1. NbTa₂KRb₂O₉ (P3m1, #156): MACE-MPA-0 (machine-learned potential) c44 31.04 GPa, highest zone-center phonon frequency of the computed cell 848.8 cm^-1, alloy formation enthalpy from the P3m1 parent compounds Rb₂KNb₃O₉ and Rb₂KTa₃O₉ 1.189 meV/atom, Poisson's ratio ν_H in the Hill approximation 0.342, isotropic aggregate V_P 4.719 km s⁻¹, polycrystalline transverse sound velocity 2.315 km s⁻¹
2. Fe, (0001) film, about 8 Å thick: PBEsol (remark: doubtful) magnetic moment 0.47 μ_B/atom
3. PtCs₃O₄ (I4/mmm, #139): HSE06 calculated energy gap 0.00 eV
4. Rh8Pt, (110) film, about 11 Å thick ({100} on the underlying cubic axes): EV93 DOS within ~0.2 eV of E_F 1.522 states/eV per atom
5. Al₇P₆As (Imm2, #44), neutral Vac_Al (site 2 of 4), 28-atom cell, from the pure elements: PBEsol defect formation energy 5.06 eV
6. Ga₂Mo₂C (P6₃/mmc, #194): PET-MAD-S 1.6 (machine-learned potential) Voigt–Reuss–Hill shear modulus 73.18 GPa, aggregate Young's modulus Y (VRH) 190.1 GPa, c11 229.7 GPa, c12 96.00 GPa, c13 112.3 GPa, c33 348.8 GPa
7. CuPt₂, thin film exposing the (0001) face, about 13 Å thick, with Ni for the outermost Pt: r2SCAN work function Φ 5.01 eV
8. Cu₂GeSe₂Te(100) slab (Imm2, #44), 4.0 Å film: MACE-MPA-0 (machine-learned potential) surface energy γ 0.22 J/m2